Calculated properties

PBEsol run on NiIrGeSi (Pmn2_1) finished: theoretical band gap Eg = 0.00 eV
HSE06 run on Y2S3 (P-3m1) finished: theoretical band gap Eg = 2.64 eV; vs experimental value: Y2S3 (monoclinic, P21/m): band gap = 2.58 eV
r2SCAN+rVV10+SOC run on TlLiRb2I4 (P2/m) finished: theoretical band gap Eg = 3.14 eV
LDA run on AlNi2Mg (Fm-3m) finished: theoretical band gap Eg = 0.00 eV